compound  symmetry  system  functional  emission FWHM at 300 K for electron capture in charge state -1 [eV]
α-Si₃N₄  P31c  Zn incorporated on the Si sublattice, 6c Wyckoff site, 4 N neighbors, mean distance 1.73 Å  DD-RSH-CAM  0.72